triclinic Pb₃MoO₆(01-1) surface (No. 2) / DFT (r2SCAN) / surface formation energy: 0.32 J/m2
triclinic BaGe₂Te₅ (No. 1) / r²SCAN+rVV10 / magnetic moment per atom: 0.00 μ_B/atom
monoclinic Cd₂ZnBe₇Te₁₀ (No. 5) / r²SCAN+rVV10 / modulus of elasticity in shear: 32 GPa / Young's modulus E: 80 GPa
Se2O5 (P21/c) / r²SCAN+D4 / E_form: -0.57 eV per atom; vs experiment: formation enthalpy = -97.6 kcal/mol (298 K)
orthorhombic Sr₂CdSb₂ (No. 36), temperature: 300 / r²SCAN+rVV10 / lattice contribution to the c-axis thermal conductivity at room temperature from Boltzmann transport theory at the r2SCAN level: 1.17 W m-1 K-1
orthorhombic MnPtGe (No. 62), wavelength: 633, thickness: 10 / DFT (r2SCAN) / plasma energy (minimum over polarisation directions): 2.32 eV / ωp,mid/ωp,max (principal values): 0.82 / reflectivity at 633 nm: 54 % / plasmonic quality factor −ε1/ε2 at 633 nm: 0.00 / lightness in CIE L*a*b* colour space: 78 / a* (redness/greenness): 0.00
monoclinic Cu₂Pd₃O₈ (No. 12) / r²SCAN+U / volume: 11.1 A^3/atom
rhombohedral ZnAl₁₀O₁₆ (No. 160) / hybrid DFT (HSE06) / lattice thermal conductivity along the most conductive direction at room temperature from the Boltzmann transport equation with HSE06: 21.66 W m-1 K-1
rhombohedral MnSb₇ (No. 166) / DFT (r2SCAN) / volume: 27.8 A^3/atom
Bi2FeTa3O12 (Pc) / r²SCANh / calculated bandgap: 3.25 eV
tetragonal BaLaFeO₄(100) surface (No. 107) / r²SCAN+U / ionization energy: 4.08 eV
tetragonal BaSnGeAs₂ (No. 105), temperature: 300 / Boltzmann equation in r²SCAN / directionally averaged lattice thermal conductivity κL at room temperature from the r2SCAN phonon BTE: 0.89 W m-1 K-1 / minimum principal component of κph(300 K) from the BTE at the r²SCAN level: 0.84 W m-1 K-1 / κL anisotropy (max/min) at room temperature from the r²SCAN phonon BTE: 1.09 / average relative linewidth ⟨Γ/ω⟩ at room temperature from the r2SCAN phonon Boltzmann equation: 2.35 % / wave-like tunneling fraction of the lattice thermal conductivity at room temperature from the Boltzmann transport equation with r2SCAN: 14.37 %
monoclinic NaCu₃Ti₂O₆ (No. 12) / r²SCAN+U (remark: without LO-TO splitting) / highest-frequency Γ mode without LO–TO splitting: 744 cm⁻¹
orthorhombic Hf₃Ta₂C₅ (No. 71) / DFT (r2SCAN) / calculated bandgap: 0.00 eV
MgHf(BO3)2 (R-3) / DFT (r2SCAN) / modulus of elasticity in shear: 87 GPa / Young's modulus E: 218 GPa
orthorhombic Pd₉Zn₁₀ (No. 71) / DFT (r2SCAN) / E_form: -0.57 eV per atom